Compound	Space group	Case	Functional	Remark	Result
Nb3Pd2	I4/mmm	-	HSE06	-	density of states within about 0.4 eV of the Fermi level 0.601 states/eV per atom
V2WNi	P4/mmm	-	r²SCAN+rVV10	-	density of states within about 0.4 eV of the Fermi level 1.131 states/eV per atom
D03 triiron aluminide	-	hafnium replacing aluminum (Hf_Al), 1 in 8	r²SCAN	-	substitution energy 0.63 eV
PtIr5Sc6	Cmmm, no. 65	-	PBEsol	-	density of states within about 0.4 eV of the Fermi level 0.337 states/eV per atom; shear modulus (Hill average) 74.87 GPa; Young's modulus (Hill average) 196.9 GPa; Poisson's ratio (Hill average) 0.315; longitudinal speed of sound in a polycrystal 4.800 km/s; transverse speed of sound in a polycrystal 2.493 km/s
CuY4SeS2	P2/m, no. 10	-	rev-vdW-DF2	-	density of states within about 0.4 eV of the Fermi level 0.529 states/eV per atom
Ti8Si2CN3	Cm	-	vdW-DF3-opt2	-	density of states within about 0.4 eV of the Fermi level 0.506 states/eV per atom
AgTi2	I4/mmm, no. 139	bismuth replacing silver (Bi_Ag), 1 in 9	PET-OMat-S (machine-learned potential)	-	substitution energy 0.04 eV
half-Heusler TiIrAs	F-43m	(110) surface, 6.2 Å film	r²SCAN+SOC	-	work function 4.18 eV
MnGaGe	P4/nmm	Ag substituting for Mn, 1 in 8	r²SCAN	doubtful	change in volume per atom 2.688 %
Ag2ThBa2Se5	C2/m, no. 12	(100)-oriented surface, 6.3 Å film	PBEsol	-	ionization energy 3.74 eV
Ru6V5Si	Cmmm, no. 65	-	PBEsol	-	density of states within about 0.4 eV of the Fermi level 1.041 states/eV per atom; shear modulus (Hill average) 84.23 GPa; Young's modulus (Hill average) 229.5 GPa; Poisson's ratio (Hill average) 0.363; longitudinal speed of sound in a polycrystal 6.412 km/s; transverse speed of sound in a polycrystal 2.977 km/s
Pt2Sn3	P63/mmc	-	r²SCAN+SOC	-	density of states within about 0.4 eV of the Fermi level 0.304 states/eV per atom
InI2	Pnna	(001) surface, 5.5 Å film	HSE06	-	ionization energy 6.65 eV
CdNa6Ge2	C2/m, no. 12	indium replacing cadmium (In_Cd), 1 in 4	r²SCAN+SOC	-	density of states within about 0.4 eV of the Fermi level 0.193 states/eV per atom
Ir5NbTa3	Imm2, no. 44	-	r²SCAN	-	volume 15.8 Å³ per atom
NiY6SiGe	P-6, no. 174	-	PBEsol	-	formation energy -0.50 eV per atom
AuMgBa	P-6m2, no. 187	strontium replacing barium (Sr_Ba), 1 in 8	r²SCAN	-	density of states within about 0.4 eV of the Fermi level 0.727 states/eV per atom
Zr3ScS	Pm-3m, no. 221	-	MS-PBEl	-	density of states within about 0.4 eV of the Fermi level 0.871 states/eV per atom
Y4ZnGa3	Imm2	(100) surface, 4.0 Å film	PET-OMAD-S (machine-learned potential)	-	surface energy 1.19 J/m²
RuCoNi	I4mm	(110) surface, 10.8 Å film	PBEsol+DMFT	-	largest lasting moment of a d shell in the paramagnet 1.270 μB; largest instantaneous moment of a d shell 1.785 μB; mass enhancement of the quasiparticles 2.184
SnPt7	Fm-3m, no. 225	zinc replacing tin (Zn_Sn), 1 in 4	HSE06	-	density of states within about 0.4 eV of the Fermi level 0.776 states/eV per atom
Sc4Mg5	I4/mmm, no. 139	indium replacing magnesium (In_Mg) (next to 8 Mg and 4 Sc), 10% In	HSE06	-	density of states within about 0.4 eV of the Fermi level 0.692 states/eV per atom
niobium diarsenide	C2/m, no. 12	chromium replacing niobium (Cr_Nb), 6.25% Cr	r²SCAN	-	net spin moment of the cell 1.01 μB; largest spin moment on one atom 2.362 μB
Rb2AgCrCl6	Fm-3m	neutral Rb-on-Ag antisite, 40-atom cell	r²SCAN	-	net spin moment of the cell 12 μB; largest spin moment on one atom 2.850 μB
ZnAgTi4	P4/mmm, no. 123	(110)-oriented surface, 6.2 Å film	HSE06	-	work function 4.30 eV
U2AsN2	P-3m1, no. 164	(11-20)-oriented surface, 3.8 Å film	optB86b-vdW+SOC	doubtful: the cells may be in different spin or electronic states, so their differences needn't come from the stated change	density of states within about 0.2 eV of the Fermi level 1.916 states/eV per atom; largest spin moment on one atom 1.172 μB; largest orbital moment on one atom, in size 1.907 μB
Al4CdP4S	Cm, no. 8	-	r²SCAN+D4	-	hole mass (harmonic mean over directions) 0.433 m_e; median energy of the optical transitions 5.415 eV
LiO3	Imm2	-	PBEsol	-	density of states within about 0.2 eV of the Fermi level 0.188 states/eV per atom; mean Fermi velocity 3.539 10⁵ m/s
ferrite (iron)	-	substitutional palladium dopant (Pd_Fe), 1 in 32	PBEsol	-	substitution energy 0.74 eV
Cu4AuY5	P4/mmm, no. 123	(110)-oriented surface, 9.8 Å film	PBEsol	-	density of states within about 0.2 eV of the Fermi level 0.852 states/eV per atom
Ge2Si3	C2/c, no. 15	(100)-oriented surface, 8.7 Å film, hydrogen-capped	r²SCAN	-	ionization energy 5.17 eV
IrK2Cl2Br4	C2/m, no. 12	(001)-oriented surface, 5.8 Å film	vdW-DF-cx	-	magnetic moment 0.08 μB per atom